Simulation summary

the reaction SiCl2SiCl3* → SiCl3* + SiCl2* on Si-terminated tetragonal MoSi2(112) precovered with 7.3 N per nm², 1.24 nm² cell by rev-vdW-DF2 (remark: the layer has a lower arrangement that the search missed; the surface itself rearranges; may include a further rebuilding of the surface; a lower path, on which other bonds change too, may exist) -> dTS(Si–Si) of the breaking bond 2.96 Å, absolute value of the transition-state imaginary frequency, frozen slab 57 1/cm, q_ads(TS), net Bader charge -0.23 e, zero-point vibrational energy correction to the forward reaction barrier -0.03 eV
Si3H8* → SiH3SiH2* + SiH3* on Co/Si-terminated CoSi(100) by rev-vdW-DF2 (remark: it probably has a faster way to split) -> dTS(Si–Si) of the breaking bond 3.63 Å, absolute value of the transition-state imaginary frequency, frozen slab 125 1/cm, q_ads(TS), net Bader charge 0.16 e, zero-point vibrational energy correction to the forward reaction barrier -0.01 eV
Si3H8* → SiH3SiH2* + SiH3* on Si-terminated CoSi2(111) by rev-vdW-DF2 -> dTS(Si–Si) of the breaking bond 2.58 Å, absolute value of the transition-state imaginary frequency, frozen slab 178 1/cm, q_ads(TS), net Bader charge 0.06 e, zero-point vibrational energy correction to the forward reaction barrier -0.03 eV
reaction SiH2SiH2* → 2 SiH2* on Si-terminated MnP-type RhSi(011) (axes b < a < c) by rev-vdW-DF2 -> dTS(Si–Si) of the breaking bond 3.15 Å, absolute value of the transition-state imaginary frequency, frozen slab 79 1/cm, q_ads(TS), net Bader charge 0.67 e, zero-point vibrational energy correction to the forward reaction barrier 0.02 eV
the reaction SiH3SiH2SiH2* → SiH3SiH2* + SiH2* on Si-terminated IrSi(011) (axes b < a < c) by rev-vdW-DF2 (remark: a lower path, on which other bonds change too, may exist) -> dTS(Si–Si) of the breaking bond 3.30 Å, absolute value of the transition-state imaginary frequency, frozen slab 140 1/cm, q_ads(TS), net Bader charge 0.82 e, zero-point vibrational energy correction to the forward reaction barrier -0.02 eV
SiH3SiH2(ads) → SiH3(ads) + SiH2(ads) on δ-Ni2Si(100) with Ni termination, axes b < a < c by rev-vdW-DF2 (remark: the barrier may be too low, as DFT didn't follow the whole path) -> dTS(Si–Si) of the breaking bond 3.44 Å, absolute value of the transition-state imaginary frequency, frozen slab 36 1/cm, q_ads(TS), net Bader charge 0.35 e, zero-point vibrational energy correction to the forward reaction barrier -0.05 eV
reaction Si2* → 2 Si* on Si-terminated C54-TiSi2(111) by rev-vdW-DF2 (remark: the saddle has no imaginary mode on a rigid slab; the surface itself rearranges) -> dTS(Si–Si) of the breaking bond 3.00 Å, q_ads(TS), net Bader charge -0.23 e, zero-point vibrational energy correction to the forward reaction barrier -0.02 eV
the reaction SiH2SiH2* → 2 SiH2* on Mo(111) by rev-vdW-DF2 (remark: the barrier may be too low, as DFT didn't follow the whole path; the saddle is mainly another motion than the bond's breaking) -> dTS(Si–Si) of the breaking bond 3.24 Å, absolute value of the transition-state imaginary frequency, frozen slab 245 1/cm, q_ads(TS), net Bader charge -0.81 e, zero-point vibrational energy correction to the forward reaction barrier -0.08 eV
splitting of surface-bound Si2H6 into 2 surface-bound SiH3 fragments on rhodium(111) with a pre-existing silicon coverage of 9.9 atoms per nm², 1.01 nm² cell by rev-vdW-DF2 -> dTS(Si–Si) of the breaking bond 2.49 Å, absolute value of the transition-state imaginary frequency, frozen slab 211 1/cm, q_ads(TS), net Bader charge 0.05 e, zero-point vibrational energy correction to the forward reaction barrier -0.02 eV
the reaction SiH3SiH2SiH2* → SiH2SiH2* + SiH3* on Si-terminated TiSi(210) (axes b < c < a) by rev-vdW-DF2 -> dTS(Si–Si) of the breaking bond 3.54 Å, absolute value of the transition-state imaginary frequency, frozen slab 108 1/cm, q_ads(TS), net Bader charge -0.76 e, zero-point vibrational energy correction to the forward reaction barrier -0.02 eV
SiH3SiH2SiH2* → SiH2SiH2* + SiH3* on Si-terminated NbSi2(10-12) by rev-vdW-DF2 -> dTS(Si–Si) of the breaking bond 2.66 Å, absolute value of the transition-state imaginary frequency, frozen slab 58 1/cm, q_ads(TS), net Bader charge -0.81 e, zero-point vibrational energy correction to the forward reaction barrier -0.03 eV